a-InGaZnO (In:Ga:Zn = 2:1:2), O atom (neighbours Ga at 1.86 Å (which has 5 O), Zn at 1.89 Å (5 O), Zn at 1.90 Å (4 O); 3.94 Å from the defect) at an O vacancy (charge +2; the missing O was bonded to 3 In and 1 Zn; nearest metals Zn at 2.0 Å, In at 2.2 Å, In at 2.6 Å, Zn at 2.8 Å and In at 3.2 Å) by HSE06 ΔSCF on r²SCAN geometries (remark: not checked against measurements; a learned potential made the glass; without the cell's charged background, about 0.2 eV higher per unit of positive charge) → XPS chemical shift ΔEb of the O 1s level relative to its mean in the defect-free film -0.41 eV